First-principles data

[PET-OMat-S (machine-learned potential)] Fe₃Ir₁₃ in Amm2, neutral vacancy on the iridium sublattice (site 2 of 7), Ir-rich limit, 32-atom supercell: defect formation energy = 1.94 eV
[r2SCAN meta-GGA] HfSn₃S₈ in Pm, neutral vacancy on the sulfur sublattice (site 4 of 8), 24-atom supercell, referenced to the pure elements (remark: doubtful: it includes the strain energy of another functional's geometry): defect formation energy = 1.84 eV
[MACE-MPA-0 (machine-learned potential)] La₃SnSb₂ in Immm, neutral tin antisite on the antimony site, 30-atom supercell, referenced to the pure elements: defect formation energy = 1.43 eV
[HSE06 hybrid DFT] Y₆As₃TeS₂ in C2/m, neutral vacancy on the arsenic sublattice (site 2 of 2), 36-atom supercell, referenced to the pure elements (remark: doubtful: it includes the strain energy of another functional's geometry): defect formation energy = 4.20 eV
[HSE06 hybrid DFT] TaNb₃O₁₀ in P1, neutral vacancy on the niobium sublattice (site 2 of 3), 28-atom supercell, referenced to the pure elements: defect formation energy = 13.47 eV
[HSE06 hybrid DFT] In₈P₆AsSb in Pm, neutral antimony antisite on the indium site (site 3 of 8), 32-atom supercell, referenced to the pure elements (remark: doubtful: it includes the strain energy of another functional's geometry): defect formation energy = 2.00 eV
[MACE-MPA-0 (machine-learned potential)] Sn₃Ge₃Se₅Te in P3m1, neutral vacancy on the tin sublattice (site 1 of 3), 36-atom supercell, referenced to the pure elements: defect formation energy = 0.50 eV
[DFT (PBEsol)] EuRhAl₄Si₂ in P4/mmm, neutral vacancy on the rhodium sublattice, 32-atom supercell, referenced to the pure elements: defect formation energy = 3.95 eV
[MACE-MPA-0 (machine-learned potential)] Ti₄MnSe₈ in I4̄m2, neutral manganese antisite on the titanium site, 26-atom supercell, referenced to the pure elements: defect formation energy = 1.71 eV
[vdW-DF-cx] TaW3S5Se3 in Cm, neutral S vacancy (site 5 of 5), 24-atom cell, from the pure elements (remark: doubtful: it includes the strain energy of another functional's geometry): defect formation energy = 4.13 eV
[HSE06 hybrid DFT] HfRh₂Ga in I4/mmm, neutral vacancy on the gallium sublattice, 32-atom supercell, referenced to the pure elements (remark: doubtful: it includes the strain energy of another functional's geometry): defect formation energy = 3.03 eV
[HSE06 hybrid DFT] MgSe₂ in Pnnm, neutral magnesium interstitial, Se-rich limit, 24-atom supercell (remark: doubtful: it includes the strain energy of another functional's geometry): defect formation energy = 2.41 eV